Calculated properties

HSE06-D3(BJ)//r2SCAN+rVV10 predicts that the reaction [C5H15NSi]* + HfCl4 → [C5H15NSi]·HfCl4 at a full inhibitor layer of (dimethylamino)trimethylsilane (bound by SiMe3(NMe2) → SiMe3(NMe2)*; 0.9 per nm²) on amorphous Al2O3 with 7.2 F per nm² (1.11 nm² cell) (remark: not checked against measurements; one patch of a glass that a learned potential made; the slab has a lower form) has a transition-state energy (relative to the separated reactants) of 0.98 eV, an activation barrier (from the adsorbed state) of 2.47 eV, a reaction energy (from the separated reactants to the adsorbed products) of 0.10 eV and a reaction energy (from the separated reactants to the separated products) of 1.15 eV.
transition-state theory on ωB97M-V//r2SCAN+rVV10 gives the reaction O-H* + HfCl4 → O-HfCl3* + HCl at a full inhibitor layer of butylamine (bound by BuNH2 + OH* → C4H10N* + H2O; 4.2 per nm²) on amorphous HfO2 film surface with an areal OH density of 6.7/nm² (in-plane cell area 1.19 nm², pressure of the gas 10 Pa) (remark: not checked against measurements; from a constrained structure, not a true saddle; one patch of a glass that a learned potential made; the top may be a constrained point on the way into the layer; with estimated vibrations) a log10 of the net rate per site in s⁻¹, ignoring competing reactions (150 °C) of 4.1, a log10 of the net rate per site in s⁻¹, ignoring competing reactions (250 °C) of 3.5 and a log10 of the net rate per site in s⁻¹, ignoring competing reactions (350 °C) of 2.9.
transition-state theory on optB88-vdW//r2SCAN+rVV10 predicts that the reaction Ru(cymene)(chd) → Ru(chd)* + cymene* (Ru(cymene)(chd) = (1,3-cyclohexadiene)(p-cymene)ruthenium) at a full inhibitor layer of aniline (bound by aniline → C6H6N* + ½ H2; 4.5 per nm²), less one molecule per cell, on TiN(100) (clean surface) (in-plane cell area 1.78 nm², pressure of the gas 10 Pa) (remark: not checked against measurements; from a constrained structure, not a true saddle; its electronic state is in doubt; the final products' energy is unknown; the inhibitors move aside, over an unknown barrier; with estimated vibrations) has a log10 of the net rate per site in s⁻¹, ignoring competing reactions (150 °C) of -53.9, a log10 of the net rate per site in s⁻¹, ignoring competing reactions (250 °C) of -44.1 and a log10 of the net rate per site in s⁻¹, ignoring competing reactions (350 °C) of -37.4.
r2SCAN+rVV10 gives the reaction N-H* + HfCp(NMe2)3 → N-Hf(C5H5)(NMe2)2* + HNMe2 (HfCp(NMe2)3 = (cyclopentadienyl)tris(dimethylamido)hafnium) on Si(100)-(2×1), with one NH2 and one H on each dimer, and every NH2 on the same side of the row (1.18 nm² cell) a H-N distance at the transition state (a bond that the reaction forms) of 1.35 Å, a Hf-N distance at the transition state (a bond that the reaction forms) of 2.41 Å, a N-H distance at the transition state (a bond that the reaction breaks) of 1.26 Å, a Hf-N distance at the transition state (a bond that the reaction breaks) of 2.28 Å, a lower bound on the transition state's imaginary frequency of 1116 cm-1 and a zero-point correction to the transition-state energy (relative to the separated reactants) of -0.01 eV.
optB88-vdW//r2SCAN+rVV10 gives MoF6 adsorbed on Ru(0001)-(1×1)-H with H in fcc sites (1.01 nm² supercell) (remark: not checked against measurements; a structure isn't fully relaxed) a molecular adsorption energy (negative if bound) of -0.62 eV.
transition-state theory on r2SCAN+rVV10 gives the reaction Hf(NMe2)4 → Hf(NMe2)3* + NMe2* (Hf(NMe2)4 = tetrakis(dimethylamido)hafnium) at a full inhibitor layer of aniline (bound by aniline → C6H6N* + ½ H2; 2.7 per nm²) on W (110), bare (in-plane cell area 1.48 nm², pressure of the gas 10 Pa) (remark: not checked against measurements; the inhibitors move aside, over an unknown barrier; with estimated vibrations) a log10 of the prefactor of the reaction from the adsorbed state in s⁻¹ (250 °C) of 8.2 and a log10 of the rate constant of the reaction from the adsorbed state in s⁻¹ (250 °C) of -5.6.
transition-state theory on rev-vdW-DF2//r2SCAN+rVV10 predicts that the reaction Ru(PhEt)(Et-chd) → RuC8H12* + C8H10* (Ru(PhEt)(Et-chd) = (1-ethyl-1,4-cyclohexadiene)(ethylbenzene)ruthenium) on Cu (111), bare (in-plane cell area 1.48 nm², pressure of the gas 10 Pa) (remark: this method missed its lab check on sticking probabilities; an approximate top, which may be no true saddle; with estimated vibrations) has a log10 of the rate constant of the reaction from the adsorbed state in s⁻¹ (250 °C) of 4.1.
HSE06-D3(BJ)//r2SCAN+rVV10 gives HfCl4 adsorbed on a full inhibitor layer of (3-aminopropyl)triethoxysilane (bound by APTES → SiC9H22NO3* + H*; 1.7 per nm²) on amorphous Si3N4 surface with 4.3 NH2 nm⁻² and 4.3 NH nm⁻² (1.16 nm² supercell) (remark: not checked against measurements; one patch of a glass that a learned potential made; the reference layer relaxed to a lower form; the slab has a lower form) a molecular adsorption energy (negative if bound) of -2.14 eV.
transition-state theory on rev-vdW-DF2//r2SCAN+rVV10 predicts that the reaction [C4H9S]* + MoO2Br2 → Br* + [C4H9S]MoO2Br* at a full inhibitor layer of butanethiol (bound by BuSH → C4H9S* + ½ H2; 5.9 per nm²) on bare Mo(110) (1.54 nm² cell, gas at 10 Pa) (remark: not checked against measurements; from a constrained structure, not a true saddle; other bonds change too; the adsorbed precursor is ionized, so this holds only at about one per cell; the top may be a constrained point on the way into the layer; with estimated vibrations) has a log10 of the net rate per site in s⁻¹, ignoring competing reactions (250 °C) of -16.3, a log10 of the net rate per site in s⁻¹, ignoring competing reactions (400 °C) of -12.9 and a log10 of the net rate per site in s⁻¹, ignoring competing reactions (550 °C) of -10.7.
HSE06-D3(BJ)//r2SCAN+rVV10 predicts that the reaction O-H* + Hf(NMe2)4 → O-Hf(NMe2)3* + HNMe2 (Hf(NMe2)4 = tetrakis(dimethylamido)hafnium) at a full inhibitor layer of (dimethylamino)dimethyl(octyl)silane (bound by SiMe2(nOct)(NMe2) + H* → SiC10H23* + C2H7N; 2.8 per nm²), less one molecule per cell, on amorphous SiO2 film surface with an areal OH density of 4.1/nm² (1.45 nm² supercell) (remark: not checked against measurements; one patch of a glass that a learned potential made; the reference layer relaxed to a lower form; the slab has a lower form) has a transition-state energy (relative to the separated reactants) of -0.09 eV, an activation barrier (from the adsorbed state) of 0.76 eV, a reaction energy (from the separated reactants to the adsorbed products) of -1.21 eV and a reaction energy (from the separated reactants to the separated products) of -0.87 eV.
transition-state theory on ωB97M-V//r2SCAN+rVV10 gives the reaction [C4H9O3P]H* + MoO2Cl2 → [C4H9O3P]MoO2Cl* + HCl at a full inhibitor layer of butylphosphonic acid (bound by BuPO3H2 + OH* → PC4H10O3* + H2O; 1.4 per nm²), less one molecule per cell, on model native oxide of W: a-WO3, 4.1 OH nm⁻² (in-plane cell area 1.46 nm², pressure of the gas 10 Pa) (remark: not checked against measurements; a chelated product may be lower; a lower path may exist; from a constrained structure, not a true saddle; one patch of a glass that a learned potential made; the products lie above the transition state; the separated products may be too high; with estimated vibrations) a log10 of the net rate per site in s⁻¹, ignoring competing reactions (250 °C) of -0.3, a log10 of the net rate per site in s⁻¹, ignoring competing reactions (400 °C) of 0.1 and a log10 of the net rate per site in s⁻¹, ignoring competing reactions (550 °C) of 0.1.
r2SCAN+rVV10 predicts that tricarbonyl(cycloheptatriene)molybdenum adsorbed on Co (0001), bare (0.84 nm² supercell) has a molecular adsorption energy (negative if bound) of -2.88 eV.